{"formula": "AuIn2", "sg": "Pnma", "case": "-0.8% biaxial strain in the (100) plane", "xc": "DFT-r2SCAN", "average DOS within approximately ±0.4 eV of the Fermi level [states/eV per atom]": 0.365, "elastic strain energy [meV/atom]": 0.960, "avg. in-plane stress (+ = tension) [GPa]": -0.659}